MoNi3As3 [Pmm2] by r2SCAN+rVV10 => density 8.53 g/cm³, energy above the convex hull of competing phases 41 meV per atom, atomization energy per atom 4.56 eV atom⁻¹, density of states at the Fermi energy 0.46 per eV per atom